r2SCAN run on CNb (Fm3̄m), O interstitial (Oᵢ), most stable site, O takes a site of C and pushes that atom out, O next to 6 Nb and 1 C, host C displaced off the lattice sites finished: shortest O-Nb distance = 2.23 Å, shortest O-C distance = 2.54 Å, distance of O from the nearest ideal C site (a vacated one) = 0.29 Å